Compound; System; Method; Remark; Result
Cu at the Σ5 (310)[001] symmetric tilt grain boundary in bcc W; substituting for W, 1.26 solute atoms per nm²; PBEsol + Landauer transport; "the same calculation in r2SCAN missed its lab check on pure metals' clean boundaries; may not be converged"; "ΔγGB (specific resistance change from the clean GB) 0.14 fΩ m²; AR 1.16 fΩ m²; mean electron reflection probability 52.6 %; areal Landauer conductance 0.4514 ×10¹⁵ S/m²"
bcc Mo asymmetric Σ75 (3 -4 0)/(2 -11 10) GB, 52.2° misorientation, with interstitial F; MLIP stability rank 117/129 (rank 1 most stable), solute coverage 0.67 atoms/nm²; r2SCAN + Landauer transport; this method missed its lab check on pure metals' clean boundaries; "ΔγGB (specific resistance change from the clean GB) 0.048 fΩ m²; AR 0.993 fΩ m²; average reflection probability R for electrons incident from the (3 -4 0) grain 54.3 %; average reflection probability R for electrons incident from the (2 -11 10) grain 53.5 %; areal Landauer conductance 0.5429 ×10¹⁵ S/m²"
Sn impurity in a Σ5(001) twist boundary of FCC Rh; on Rh sites, solute coverage 2.77 atoms/nm²; LAK + Landauer transport; "the same calculation in r2SCAN missed its lab check on pure metals' clean boundaries; may not be converged"; "ΔγGB (specific resistance change from the clean GB) 0.187 fΩ m²; AR 0.562 fΩ m²; mean electron reflection probability 57.4 %; areal Landauer conductance 1.022 ×10¹⁵ S/m²"
zinc impurity at the Σ5 (310)[001] symmetric tilt boundary in fcc iridium; on Ir sites, solute coverage 1.07 atoms/nm²; r2SCAN + Landauer transport; "this method missed its lab check on pure metals' clean boundaries; may not be converged"; "ΔγGB (specific resistance change from the clean GB) 0.001 fΩ m²; AR 0.790 fΩ m²; mean electron reflection probability 61.8 %; areal Landauer conductance 0.7819 ×10¹⁵ S/m²"
θ-CuAl2 (211) twin boundary with Sn replacing Al; 1.36 solute atoms/nm²; LAK + Landauer transport; "the same calculation in r2SCAN missed its lab check on pure metals' clean boundaries; may include another fault beside the boundary; may not be converged"; "ΔγGB (specific resistance change from the clean GB) 0.003 fΩ m²; AR 0.951 fΩ m²; mean electron reflection probability 47.0 %; areal Landauer conductance 0.4941 ×10¹⁵ S/m²"
Ru-doped Σ13 (431)[-111] symmetric tilt GB in fcc Cu; on Cu sites, solute coverage 1.02 atoms/nm²; r2SCAN + Landauer transport; "this method missed its lab check on pure metals' clean boundaries; what a magnetic solute adds depends strongly on the functional; the functionals differ on the solute's moment; may not be converged"; "ΔγGB (specific resistance change from the clean GB) 0.156 fΩ m²; AR 0.298 fΩ m²; mean electron reflection probability 25.6 %; areal Landauer conductance 0.8607 ×10¹⁵ S/m²"
(111) twin grain boundary in MnP-type NiSi decorated with interstitial B atoms; 0.88 solute atoms/nm²; r2SCAN + Landauer transport; "this method missed its lab check on pure metals' clean boundaries; may not be converged"; "ΔγGB (specific resistance change from the clean GB) -0.020 fΩ m²; AR 1.53 fΩ m²; mean electron reflection probability 48.4 %; areal Landauer conductance 0.3161 ×10¹⁵ S/m²"
hcp Ru (20-21)[1-210] symmetrical tilt grain boundary containing B; at interstitial sites, 1.39 atoms nm⁻² of solute; r2SCAN + Landauer transport; "this method missed its lab check on pure metals' clean boundaries; may not be converged"; "ΔγGB (specific resistance change from the clean GB) -0.018 fΩ m²; AR 0.448 fΩ m²; mean electron reflection probability 40.2 %; areal Landauer conductance 0.8979 ×10¹⁵ S/m²"